Computed values

- hexagonal CrSn2 (P6_422), (0001) facet, 7.4-Å-thick slab: LDA magnetic moment 1.0 μ_B/atom
- monoclinic Ba2SbVO6 (Pm): r²SCAN magnetic moment 0.1 μ_B/atom
- tetragonal CaCo2As2 (I4/mmm): PBE magnetic moment 0.3 μ_B/atom
- α-Fe2O3: optB86b-vdW (remark: doubtful: the cells may be in different spin or electronic states, so their differences needn't come from the stated change) magnetic moment 1.3 μ_B/atom; vs observed: saturation moment per atom = 0.002 μB (α (hematite), in a saturating field, along perpendicular to [111], weak ferromagnetic moment of canted antiferromagnet)
- cubic EuTe (Fm-3m), (001) facet, 15.9-Å-thick slab: LDA magnetic moment 3.5 μ_B/atom
- SrCo2As2 (I4/mmm): r²SCAN magnetic moment 0.2 μ_B/atom
- orthorhombic Mn2FeSn (Ama2), (100) facet, 6.3-Å-thick slab: LDA magnetic moment 1.7 μ_B/atom
- TiCu, (001) surface slab, ≈12 Å thick, Ti → Zr substitution at the outermost Ti sites: PBE magnetic moment 0.1 μ_B/atom
- RuCoGeSi (P21): PBEsol magnetic moment 0.2 μ_B/atom
- tetragonal Co2PdNi2 (I4mm), (110) facet, 7.1-Å-thick slab: vdW-DF-cx magnetic moment 1.0 μ_B/atom
- TiAu, (110) surface slab, ~7 Å thick: r²SCAN magnetic moment 0.5 μ_B/atom
- L12 Fe3Pt (Pm-3m), (111) facet, 8.5-Å-thick slab: revPBE magnetic moment 2.2 μ_B/atom